Computed values

| crystal | space group | system | functional | remark | result |
|---|---|---|---|---|---|
| La2NiAgZn | P2_1/m | Ag-site Li, 25% Li doping | PBEsol | - | electronic density of states near the Fermi level (within about 0.4 eV) 0.798 states/eV per atom |
| A15 Ti3Pd | - | Pd-site Au, on 1 of 8 sublattice sites | PBEsol | - | electronic density of states near the Fermi level (within about 0.4 eV) 1.287 states/eV per atom |
| Y2Pd5Ag | I4/mmm | Ag-site Cu, on 1 of 4 sublattice sites | N12 | doubtful | electronic density of states near the Fermi level (within about 0.4 eV) 0.171 states/eV per atom |
| TiMo3S7Se | Pm | S-site Cl (site 6 of 7), on 1 of 28 sublattice sites | GFN1-xTB (tight binding) | - | electronic density of states near the Fermi level (within about 0.4 eV) 0.447 states/eV per atom |
| Ru2CoCu4Al | R3m | Sn substituting for Al, 1 in 4 | r²SCAN | - | electronic density of states near the Fermi level (within about 0.4 eV) 0.533 states/eV per atom; electron spin polarization in an energy window around EF -7.25 %; net spin magnetic moment per cell 13.87 Bohr magnetons; max. atomic spin moment ms 2.140 Bohr magnetons |
| Au6Mg5Cu3 | Amm2 | - | optB88-vdW | - | electronic density of states near the Fermi level (within about 0.4 eV) 0.287 states/eV per atom |
| iron (Fe) | I4/mmm | substitutional In, on 1 of 36 sublattice sites | PBEsol | doubtful: the cells may be in different spin or electronic states, so their differences needn't come from the stated change | electronic density of states near the Fermi level (within about 0.4 eV) 1.380 states/eV per atom; net spin magnetic moment per cell 13.93 Bohr magnetons; max. atomic spin moment ms 1.588 Bohr magnetons |
| Fe6BGe2 | P-62m | Si substituting for Ge, 1 in 6 | HSE06 | - | electronic density of states near the Fermi level (within about 0.4 eV) 0.312 states/eV per atom; electron spin polarization in an energy window around EF -25.45 %; net spin magnetic moment per cell 44.87 Bohr magnetons; max. atomic spin moment ms 2.830 Bohr magnetons |
| Zr3RhCu2Al3 | P-62m | - | WC | - | electronic density of states near the Fermi level (within about 0.4 eV) 0.771 states/eV per atom |
| GaAl5N3As3 | P1 | neutral N vacancy (site 1 of 3), 24-atom cell | HSE06 | - | electronic density of states near the Fermi level (within about 0.4 eV) 0.081 states/eV per atom |
| AlB2-type chromium diboride | P6/mmm | Cr-site Sn, 5.56% Sn doping | PBEsol | doubtful | electronic density of states near the Fermi level (within about 0.4 eV) 0.608 states/eV per atom; electron spin polarization in an energy window around EF 24.43 %; net spin magnetic moment per cell 12.31 Bohr magnetons; max. atomic spin moment ms 1.284 Bohr magnetons |
| Sc3Ir2Ga3 | P31m | Sc-site La, on 1 of 9 sublattice sites | vdW-DF-C09 | - | electronic density of states near the Fermi level (within about 0.4 eV) 0.531 states/eV per atom |
| Ba2PdAg3Ga4 | P-4m2 | - | MS0 | - | electronic density of states near the Fermi level (within about 0.4 eV) 0.544 states/eV per atom |
| ZrCuSn | P6_3mc | - | vdW-DF3-opt2 | - | electronic density of states near the Fermi level (within about 0.4 eV) 0.430 states/eV per atom |
| NbW2MoTe8 | P3m1 | - | optB88-vdW | - | electronic density of states near the Fermi level (within about 0.4 eV) 0.328 states/eV per atom |
| BaGa3Al4 | P4/mmm | neutral Ga vacancy (8-fold site), 32-atom cell | r2SCAN+SOC | doubtful | electronic density of states near the Fermi level (within about 0.4 eV) 0.233 states/eV per atom |
| delta-molybdenum mononitride | P6_3mc | - | WC | - | electronic density of states near the Fermi level (within about 0.4 eV) 0.392 states/eV per atom |
| Hf4AlC2Sb | P-6m2 | Cd substituting for Sb, 1 in 4 | PBEsol | - | electronic density of states near the Fermi level (within about 0.4 eV) 0.329 states/eV per atom |
| CaFeIrP2 | I-4m2 | - | PBEsol | - | electronic density of states near the Fermi level (within about 0.4 eV) 0.441 states/eV per atom |
| TaNb2Ir | P42/mmc | neutral Ir-on-Ta antisite, 32-atom cell | r²SCAN | - | electronic density of states near the Fermi level (within about 0.4 eV) 0.683 states/eV per atom |
| ordered Ta1.75Nb0.25N | P3m1 | N-site C (site 4 of 4), on 1 of 16 sublattice sites | PBEsol | - | electronic density of states near the Fermi level (within about 0.4 eV) 0.387 states/eV per atom |
| Nb6C3N | R3 | neutral Nb vacancy (site 1 of 2), 40-atom cell | MS-PBEl | - | electronic density of states near the Fermi level (within about 0.4 eV) 0.439 states/eV per atom |
| Nb2FeGa3 | P6_3/mmc | Fe-site Mn, on 1 of 6 sublattice sites | PBEsol | doubtful | electronic density of states near the Fermi level (within about 0.4 eV) 0.633 states/eV per atom; electron spin polarization in an energy window around EF -12.36 %; net spin magnetic moment per cell 5.452 Bohr magnetons; max. atomic spin moment ms 1.959 Bohr magnetons |
| Ba2MgPtO6 | Fm-3m | neutral missing Ba atom, 30-atom host supercell | PBEsol | - | electronic density of states near the Fermi level (within about 0.4 eV) 0.698 states/eV per atom |